Hg2Cd2Mg2TeS5 (C2), -1.5% uniaxial strain along [010] by HSE06 hybrid DFT → volume 26.1 Å³ per atom